1. CsK2I3 [P-3m1]: N12 mean atomic volume 49.4 Å³ per atom
2. intermetallic NbVAu8 [Cmmm]: r2SCAN+D3(BJ) mean atomic volume 16.9 Å³ per atom